DFT results

formula; system; method; remark; C_Q(⁶⁷Zn) [MHz]; η (EFG)
amorphous InGaZnO4; "Zn atom (bonded to 4 O; 3.77 Å from the defect) at an O vacancy holding one H (charge -1; as H on metal; the missing O was bonded to 3 In; nearest metals In at 1.9 Å, In at 2.0 Å, In at 2.2 Å, Zn at 3.0 Å and In at 3.1 Å)"; r²SCAN; "such values missed their lab check; a learned potential made the glass; it may ionize in a larger cell; metals trap two of the electrons, and in HSE06 such forms are almost never as stable as charge +1; the sign means little, as η is near 1"; -16.5; 0.98